DFT results

harmonic transition-state theory on optB88-vdW//rev-vdW-DF2 gives the reaction C2H6* → 2 CH3* on Si-terminated PtSi(011) (axes b < a < c) (remark: the same calculation in rev-vdW-DF2 missed its lab check on barriers) a log10 kf(200 °C) in s⁻¹ of -7.6, a log10 kf(300 °C) in s⁻¹ of -4.1, a log10 kf(400 °C) in s⁻¹ of -1.6, a log10 of the reverse rate constant in s⁻¹ at 300 °C, per site at unit coverages of -17.0 and a log10 of the reactive sticking coefficient at 300 °C of -15.4.
PBEsol gives anatase TiO2 with 1 Zr for Ti in 8 formula units ((101) film at -2% biaxial strain, space group Cm, the ideal anatase cell's axes, single domain at 0 K and fixed strain) (remark: the same calculation in r2SCAN+rVV10 missed its lab check; the cell is polar, so this may be a frozen ferroelectric's response) a smallest principal value of the zero-frequency dielectric tensor of 23.4, a median eigenvalue of the static permittivity tensor εs of 46.2 and a largest principal static dielectric constant of 73.5.
RPBE ΔSCF on r2SCAN+rVV10 geometries gives a Cl atom (bonded to Al, and to Ti of the surface; one of 3 alike) of intact adsorbed AlCl3 on clean TiN(100) surface (adsorbed at an areal density of 0.86/nm²) (remark: not checked against measurements) a Cl 2p3/2 binding energy shift relative to Cl bonded to Al in gas-phase AlCl3 (work function of the adsorbate-free surface added) of -3.43 eV.
r2SCAN predicts that a freestanding [10-10]-oriented nanowire, 1.2 nm in diameter, of MoP (space group P-6m2) (44-atom Mo22P22 repeat unit) (remark: not checked against measurements; magnetic here, unlike the bulk, perhaps spuriously) has an excess energy with respect to bulk at 0 K of 0.753 eV atom⁻¹ and an effective surface energy γ_eff at 0 K (excess energy per nominal area) of 2.51 J/m².